Task: estimate the rVV10 result for C1 S2 (P4_2/mnm, No. 136) (under an applied pressure of 2 GPa).
Answer: electron effective mass 0.82 m_e

Q: What does GLLB-SC give for As2 Ba1 Ca3 N2 Zn2 (Pm, No. 6)?
A: The electron effective mass is 0.97 m_e.